Calculated properties

Ta3CN (P3m1, no. 156)
functional: r2SCAN
net moment: 0.0 μB per atom